Calculated properties

r2SCAN run on Zn₂LiNi₂Ca (P3̄m1) finished: average volume per atom = 16.3 Å³/atom
HSE06 run on In3AlSb2As2 (C2) finished: average volume per atom = 30.0 Å³/atom
HSE06 run on ordered AlP₀.₄As₀.₆ (I4̄m2), (110) plane strained biaxially by +1% finished: computed direct gap E_g,dir = 2.207 eV
rVV10 run on CoRh3O8 (R-3m) (remark: doubtful) finished: average volume per atom = 11.4 Å³/atom
LDA run on HfZnNiAl (F-43m) finished: heat of formation = -0.46 eV/atom
PBEsol+DMFT run on FeLaF₆ (Fm3̄m), (110) plane strained biaxially by +1.6% finished: max. long-lived d moment (PM state) = 4.813 μ_B, largest instantaneous d-shell moment m_inst = 4.831 μ_B
HSE06 run on Sb3Ga2PAs4 (Imm2) finished: computed energy gap = 0.00 eV
HSEsol run on InHgPdBa (R3m) finished: average volume per atom = 28.0 Å³/atom
r2SCAN run on Ce₂O₂Se (P3̄m1) finished: heat of formation = -3.28 eV/atom
PBEsol run on WTa₅CN₅ (P3m1) finished: second-order elastic constant C33 = 825.9 GPa, second-order elastic constant C44 = 216.9 GPa, Poisson's ratio (Voigt–Reuss–Hill average) = 0.231, polycrystalline P-wave velocity = 6.637 km/s, shear sound speed (polycrystalline) = 3.927 km/s, elastic Debye temperature θ_D = 589.1 K
r²SCAN+SOC run on ZnIr₃Sc₂ (P3̄m1) finished: average volume per atom = 15.5 Å³/atom
PET-OMAD-S (machine-learned potential) run on WV (Fd3̄m) finished: lowest zone-centre optic mode frequency (negative when imaginary) = 181.7 cm^-1
HSE06 run on AuTlI2Br2 (C2/c) finished: computed energy gap = 1.01 eV
HSE06 run on GaAlS2Se (Cm) finished: computed energy gap = 2.94 eV
HSE06 run on Al₂PdV (P4/mmm) finished: bulk elastic modulus = 160 GPa
HSE06 run on Ga2AlAsN2 (P3m1) finished: DOS within ~0.2 eV of E_F = 0.091 states/eV per atom